Calculated properties

We ran r2SCAN+rVV10 on Cu2Te in #166 and found that its volume is 20 Å³ per atom.
We ran r2SCAN on CrHf3N5 in Cm and found that its volume is 12 Å³ per atom.
We ran r2SCAN+rVV10 on Ir2AsO5 in #12 and found that its E_form is -0.9 eV/atom.
We ran r2SCAN+U on Ni2FeRuO6 in R3 and found that its largest site-resolved magnetic moment is 3.85 μ_B, its Js is 0.23 T and its lowest energy among non-FM spin configurations, referenced to FM is -177 meV per magnetic atom.
We ran r2SCAN on MgMo2O4 in Fd-3m and found that its volume is 12 Å³ per atom.
When CaY2CrFe2C6 in Amm2 is calculated with r2SCAN, the density is 4.94 g cm⁻³, the formation energy with respect to competing phases is 72 meV atom⁻¹, the cohesive energy of the solid is 5.94 eV/atom and the D(EF) is 0.34 per eV per atom.
We ran r2SCAN on CeCoB4 in P4/mmm and found that its shear modulus is 167.6 GPa and its Young's modulus of elasticity is 393 GPa.
When Mg2WSe4 in #12 is calculated with r2SCAN+rVV10, the volume is 22 Å³ per atom.
We ran r2SCAN+rVV10 on Sc3AsO6 in #2 and found that its net spin moment is 0.0 μB per atom.
When ZrSe2S in #62 is calculated with HSE06, the theoretical Eg is 1.3 eV.
We ran r2SCAN on CaVO2 in #166 and found that its spin-spiral stabilization energy relative to the most stable collinear configuration is 4.1 meV per magnetic atom, its spin rotation per unit length along the spiral propagation direction is 369 ° per nm, its pitch length of the magnetic spiral is 10 Å and its deviation from collinearity of the nearest mutually rotated spins in the spin spiral is 61 degrees.
When Sc2Re in C2/m is calculated with r2SCAN (remark: the magnetic order is undecided), the largest site-resolved magnetic moment is 0.29 μ_B, the Js is 0.03 T, the unsigned degree of spin polarisation at EF is 2 % and the lowest energy among non-FM spin configurations, referenced to FM is 0.0 meV per magnetic atom.
We ran spin-polarised G₀W₀@HSE06 (with r2SCAN+U's spin-orbit coupling added) on Sr2Cu3O5 in #71 and found that its conduction-band-edge exchange splitting ΔEex (G₀W₀/HSE06 + SOC) is 0.00 eV, its QP band gap Eg (G0W0/HSE06, with SOC) is 3.22 eV and its energy of the lowest unoccupied d state above the CBM (G0W0 on HSE06, with SOC) is 0.00 eV.
When PdGaAl in #216 is calculated with r2SCAN, the net spin moment is 0.0 μB per atom.
When KTlHfTiTe4 in #10 (j: 0.1, double counting: fixed, bands: r2scan, kelvin: 600) is calculated with r2SCAN+DMFT at 600 K with J = 0.1 eV and a fixed double counting, the proportion of states on the magnetic ions at the poorer edge of the DMFT band gap, defined as 0 if the gap is absent or set by a broad band is 0.00 %.
We ran r2SCAN on WGaSi in #64 and found that its density is 10.25 g cm⁻³, its formation energy with respect to competing phases is 147 meV atom⁻¹, its cohesive energy of the solid is 5.21 eV/atom and its D(EF) is 0.39 per eV per atom.